Simulation summary

| Compound | Symmetry | Case | Functional | Remark | Result | experiment |
|---|---|---|---|---|---|---|
| trigonal K2GeF6 | - | ε_[0001] = +0.75%, uniaxial | r²SCAN | - | CBM effective mass 0.68 m0 | - |
| PbMg4SeTe4 | #160 | - | LDA | doubtful | harmonic mean of the directional hole effective masses 0.947 m0 | - |
| CoNi3Si8 | #74 | - | LDA | - | ΔE relative to the P4/mmm configuration -2.523 meV/atom | - |
| SnHfO4 | P-421m | - | LAK | - | atomic volume 12 Å³/atom | - |
| Cs6AuCuO2 | #187 | ε_biax = -1% in the (0001) plane | PBEsol | doubtful | unit-cell edge length c 6.970 Å; (0001) out-of-plane strain 0.093 % | - |
| ordered Mg0.5Zn0.5O | #115 | 4 GPa | PBEsol | - | calculated bandgap 2.0 eV | Mg0.5Zn0.5O (alloy): band gap 4.5 eV (film) |
| PdNiSi2 | #99 | - | PET-MAD-S 1.6 (machine-learned potential) | - | atomic volume 13 Å³/atom | - |
| ordered Mg0.6Zn0.4O | #166 | - | PBE | - | formation enthalpy -2.1 eV per atom | - |
| SiGe | R-3m | +2% uniaxial strain along [11-20], other dimensions held | GLLB-SC | - | calculated bandgap 0.6 eV | Si0.5Ge0.5 (alloy, amorphous): optical gap 1.45 eV (film, hydrogenated a-Si,Ge:H, about 50 at.% Ge, glow discharge, Tauc plot) |
| SnSi3Ge4 | Amm2 | -1% biaxial strain in the (010) plane | PET-OMAD-S (machine-learned potential) | - | atomic volume 23 Å³/atom | - |
| scheelite-type HfSiO4 | - | - | PBE | - | crystallographic density D_x 7.583 g cm⁻³; average nearest-neighbor distance 1.745 Å; lattice constant a 4.747 Å; unit-cell edge length c 10.52 Å; average Hf-site bond length (8 nearest neighbors) 2.202 Å | density 7.76 g/cm³ (scheelite type), a = 4.719, c = 10.433 Å (scheelite type) |
| orthorhombic SiP2 | #55 | applied [010]–[001] shear of +3% | r²SCAN+D3(BJ) | - | harmonic mean of the directional hole effective masses 0.692 m0; strain energy 0.316 meV/atom; shear stress 0.158 GPa | - |
| Zr3SnS8 | - | atomically thin sheet | r²SCAN | - | electron affinity 6.5 eV | - |
| GeSi2 | #12 | +3.6% uniaxial deformation along [100], cell otherwise fixed | PBE0 | - | calculated bandgap 1.6 eV | - |
| TiS | P63/mmc | +3% uniaxial strain along [11-20] | vdW-DF-C09 | - | strain energy 6.091 meV/atom; uniaxial stress (+ tensile, − compressive) 4.523 GPa | - |
| ordered In0.8Al0.2As | #8 | ε_[010] = -1.5%, uniaxial | PBEsol | - | atomic volume 27 Å³/atom | - |
| ordered Hf0.25Zr0.5Ti0.25O2 | #6 | ε_[001] = +1%, uniaxial | PET-MAD-S 1.6 (machine-learned potential) | - | atomic volume 20 Å³/atom | - |
| ordered Cd0.5Zn0.5S | #156 | - | SevenNet-l3i5 (machine-learned potential) | - | lowest ω_opt(Γ) (< 0 if imaginary) 53.07 cm⁻¹ | - |
| TaMoC2 | P4/mmm | - | r²SCAN | - | atomic volume 11 Å³/atom | - |
| CaZnO2 | #160 | R3m-ordered, unlike-pair fraction 38% | LDA | doubtful: it includes the strain energy of another functional's geometry | energy difference ΔE with respect to the R-3m arrangement having 25% dissimilar-atom pairs -6.846 meV/atom | - |
| chalcopyrite AgAlTe2 | - | +3% uniaxial deformation along [100], cell otherwise fixed | LDA | - | lowest ω_opt(Γ) (< 0 if imaginary) 37.38 cm⁻¹ | - |
| CrFeZnAl | P4mm | - | SCAN | doubtful: it includes the strain energy of another functional's geometry | formation enthalpy -0.1 eV per atom | - |
| Li2BaV2O7 | #63 | - | PBE+U | - | atomic volume 11 Å³/atom | - |
| ordered Mg0.5Cd0.5Se0.5Te0.5 | #156 | - | LDA | - | atomic volume 30 Å³/atom | - |